{"formula": "Ga7N2P3As2", "sg": "P1", "case": "neutral N interstitial, 28-atom cell, from the pure elements", "xc": "MACE-MPA-0 (machine-learned potential)", "E_f [eV]": 1.13}
{"formula": "hexagonal V4AuCuC2", "sg": "P-6m2, no. 187", "xc": "GGA-PBEsol", "lowest optical-branch frequency at the BZ center (negative for an imaginary mode) [cm-1]": 71.08}
{"formula": "hcp Al", "case": "substitutional zinc, site fraction 1/48", "xc": "r2SCAN-L", "density of electronic states g(E) within roughly 0.4 eV on either side of the Fermi level [states/eV per atom]": 0.422}
{"formula": "rhombohedral SnGeIn4Se8", "sg": "R3m, no. 160", "xc": "r²SCAN", "density of electronic states g(E) within roughly 0.4 eV on either side of the Fermi level [states/eV per atom]": 0.234}
{"formula": "trigonal Ca2MgO3", "sg": "P-3m1, no. 164", "case": "arsenic replacing oxygen (next to 3 Ca and 3 Mg), site fraction 1/12", "xc": "GW (G0W0@r2SCAN)", "calculated widest DOS gap near the Fermi level EF [eV]": 2.461, "calculated energy separation between the highest filled and lowest empty states [eV]": 1.487}
{"formula": "MgHgS2", "sg": "Pna21", "case": "(100) surface, 3.5 Å film", "xc": "HSE06+BSE", "binding energy Eb of the lowest-energy direct exciton [eV]": 1.238, "lowest bright exciton energy [eV]": 1.853}
{"formula": "trigonal RbFeO6I", "sg": "P312, no. 149", "xc": "GGA-PBEsol", "largest local magnetic moment (spin contribution) [μB]": 1.638}
{"formula": "monoclinic Ti10VSb5", "sg": "C2, no. 5", "xc": "HSE", "density of electronic states g(E) within roughly 0.4 eV on either side of the Fermi level [states/eV per atom]": 0.619}
{"formula": "tetragonal SrIn6Ga2", "sg": "P4/mmm, no. 123", "case": "neutral interstitial carbon, 36-atom supercell", "xc": "HSE", "density of electronic states g(E) within roughly 0.4 eV on either side of the Fermi level [states/eV per atom]": 0.361}
{"formula": "rhombohedral Nb3PdS6(11-20) slab", "sg": "R-3, no. 148", "case": "slab thickness = 8.7 Å", "xc": "GGA-PBEsol", "density of electronic states g(E) within roughly 0.2 eV on either side of the Fermi level [states/eV per atom]": 0.446}
{"formula": "rhombohedral GeTiTe3", "sg": "R-3, no. 148", "case": "freestanding sheet, thickness 1 layer", "xc": "LDA", "remark": "doubtful", "energy of cleavage [J/m^2]": 0.26}
{"formula": "monoclinic K2HSBr(010) slab", "sg": "P21/m, no. 11", "case": "slab thickness = 12.0 Å", "xc": "HSE", "ionization potential [eV]": 5.54}
{"formula": "rock-salt ZrC", "sg": "Fm-3m", "case": "Ag substituting for Zr, 1 in 16", "xc": "GGA-PBEsol", "density of electronic states g(E) within roughly 0.4 eV on either side of the Fermi level [states/eV per atom]": 0.228}
{"formula": "Pd3Se2", "sg": "R32", "xc": "PET-OMat-S (machine-learned potential)", "second-order elastic constant C44 [GPa]": 27.01, "Poisson's ratio (Voigt–Reuss–Hill average)": 0.364, "vL (polycrystal) [km/s]": 3.928, "transverse sound velocity vt of the polycrystalline aggregate [km/s]": 1.818, "ΘD (elastic) [K]": 227.1}
{"formula": "tetragonal Au2AgZn", "sg": "P4/mmm, no. 123", "case": "neutral interstitial nitrogen, 32-atom supercell, referenced to the pure elements", "xc": "SevenNet-0 (machine-learned potential)", "E_f [eV]": 2.25}
{"formula": "tetragonal SrMgPdSi2", "sg": "I-4m2, no. 119", "case": "neutral palladium vacancy, 25-atom supercell, referenced to the pure elements", "xc": "GGA-PBEsol", "E_f [eV]": 2.33}
{"formula": "ε-InSe", "case": "sodium replacing selenium (site 2 of 2), site fraction 1/16", "xc": "optB86b-vdW", "remark": "doubtful: it includes the strain energy of another functional's geometry", "energy of substitution [eV]": 1.24}
{"formula": "SiSn", "sg": "Fmmm", "case": "neutral Si vacancy, 32-atom cell", "xc": "HSE", "density of electronic states g(E) within roughly 0.4 eV on either side of the Fermi level [states/eV per atom]": 0.133}
{"formula": "tetragonal La3Ni2N3P2(100) slab", "sg": "I4/mmm, no. 139", "case": "slab thickness = 3.8 Å", "xc": "SevenNet-0 (machine-learned potential)", "surface energy [J/m^2]": 0.84}
{"formula": "LaCoGe2", "case": "(001)-oriented slab, thickness: approx. 8 Å", "xc": "r²SCAN", "density of electronic states g(E) within roughly 0.2 eV on either side of the Fermi level [states/eV per atom]": 0.783}
{"formula": "RhSn4", "sg": "I41/acd", "case": "(001) surface, 17.4 Å film", "xc": "HISS", "calculated band gap [eV]": 0.00}
{"formula": "rhombohedral KPtF6", "sg": "R-3m, no. 166", "xc": "PET-MAD-S 1.6 (machine-learned potential)", "volume per atom [A^3/atom]": 14.8}
{"formula": "monoclinic AsSBr", "sg": "P21/m, no. 11", "case": "zinc replacing arsenic, site fraction 1/8", "measured": "undoped AsSBr (phase not stated): band gap 2.5 eV (temperature dependence of conductivity)", "xc": "HSE06+D3(BJ)", "calculated widest DOS gap near the Fermi level EF [eV]": 1.941, "calculated energy separation between the highest filled and lowest empty states [eV]": 0.000}
{"formula": "rhombohedral Na4In3RhSe8", "sg": "R-3m, no. 166", "xc": "TPSS", "electron effective mass m* [m_e]": 0.40}
{"formula": "trigonal FeCo3Pd2", "sg": "P3m1, no. 156", "xc": "LDA", "magnetization M [μ_B/atom]": 1.37}
{"formula": "monoclinic Ag5Au2", "sg": "C2/m, no. 12", "xc": "GGA-PBEsol", "calculated band gap [eV]": 0.00}
{"formula": "tetragonal NpSi3", "sg": "P4/mmm, no. 123", "case": "neutral silicon vacancy (site 2 of 2), 32-atom supercell", "xc": "HSE", "density of electronic states g(E) within roughly 0.4 eV on either side of the Fermi level [states/eV per atom]": 0.405, "spin polarization ratio near the Fermi energy [%]": -1.00, "largest local magnetic moment (spin contribution) [μB]": 3.182}
{"formula": "hexagonal antiperovskite NaBa3N", "case": "neutral nitrogen vacancy, 30-atom supercell, referenced to the pure elements", "xc": "GGA-PBEsol", "remark": "doubtful: two programs disagree under PBEsol", "E_f [eV]": 2.37}
{"formula": "tetragonal SrPdAuSn2(100) slab", "sg": "P4/nmm, no. 129", "case": "slab thickness = 9.3 Å", "xc": "LDA", "remark": "doubtful: it includes the strain energy of another functional's geometry", "surface energy [J/m^2]": 1.03}
{"formula": "Ba2Sn2S5O", "sg": "I4/mmm", "xc": "SevenNet-l3i5 (machine-learned potential)", "ΘD (elastic) [K]": 293.0}
{"formula": "AlB2", "case": "(10-11)-oriented slab, t ≈ 10 Å, outermost Al atoms replaced with Ti", "xc": "GGA-PBEsol", "density of electronic states g(E) within roughly 0.2 eV on either side of the Fermi level [states/eV per atom]": 0.413}
{"formula": "tetragonal CoPt2Cu", "sg": "I4/mmm, no. 139", "xc": "EAM (force field)", "second-order elastic constant C44 [GPa]": 89.86, "Poisson's ratio (Voigt–Reuss–Hill average)": 0.374, "vL (polycrystal) [km/s]": 4.210, "transverse sound velocity vt of the polycrystalline aggregate [km/s]": 1.891, "ΘD (elastic) [K]": 271.3}